Br2C4Cs2N4Pt (space group C2/c, No. 15) by r2SCAN → magnitude of e²qQ/h at the Br site 503 MHz, highest Br NQR frequency 252 MHz
Ba2CuH6O6 (space group P21/c, No. 14) by r²SCAN+U → magnitude of e²qQ/h at the Cu site 55.4 MHz, highest Cu NQR frequency 27.7 MHz
Sc2MgZrRh4 (space group R-3m) by r2SCAN → magnitude of e²qQ/h at the Mg site 0.285 MHz, highest Mg NQR frequency 0.085 MHz, principal EFG component Vzz at the Zr site 0.52 ×10²¹ V/m², Zr quadrupolar asymmetry parameter ηQ 0.00, magnitude of e²qQ/h at the Zr site 2.19 MHz, highest Zr NQR frequency 0.658 MHz
As2EuNi2 (space group I4/mmm, No. 139) by r2SCAN → magnitude of e²qQ/h at the Ni site 5.54 MHz, highest Ni NQR frequency 2.77 MHz, principal EFG component Vzz at the As site 15.4 ×10²¹ V/m², As quadrupolar asymmetry parameter ηQ 0.00, magnitude of e²qQ/h at the As site 116 MHz, highest As NQR frequency 57.9 MHz